First-principles data

(0001) face of bare ruthenium, ordered monolayer of the thiol C11H24OS (R-SH → RS* + ½ H2, R = 11-hydroxyundecyl) by optB88-vdW on rev-vdW-DF2 geometries (remark: this kind of calculation missed its lab check) -> most favourable monolayer density in terms of energy per molecule (of 3.97, 4.54 and 5.29) 4.54 molecules/nm²